First-principles data

LaNi2PtB [Imma] | r²SCAN | La-site field-gradient asymmetry parameter: 0.06
Ni4RhPt4 [I4/mmm] | r²SCAN | Ni-site field-gradient asymmetry parameter: 0.78
Y3RhIr2Zn2In [Amm2] | r²SCAN | Rh-site field-gradient asymmetry parameter: 0.14 | EFG Vzz (Ir): 23.9 ×10²¹ V/m² | Ir-site field-gradient asymmetry parameter: 0.03 | absolute value of the nuclear quadrupole coupling constant of iridium: 473 MHz | max. NQR freq. (Ir): 236 MHz